First-principles data

| crystal | method | remark | standard deviation among samples of the (+2/0) adiabatic transition level, each charge's most stable site [eV] |
|---|---|---|---|
| oxygen vacancy, amorphous InGaZnO4, 3 K/ps cooling | HSE | a learned potential made the glass; not checked against measurements; the RPA puts such levels lower in energy; some of its traps are shallow in r2SCAN, and may ionise in a larger cell | 0.18 |